Simulation summary

| formula | symmetry | theory | volume [Å³ per atom] |
|---|---|---|---|
| WReS2Te2 | P3m1 | rev-vdW-DF2 | 21.4 |